| compound | symmetry | theory | energy separation between the two highest valence bands [eV] |
|---|---|---|---|
| Ba3SbBO3 | P63/mmc | r2SCAN+rVV10 | 0.10 |
| BaPTe3 | P21/c | r2SCAN+rVV10 | 0.00 |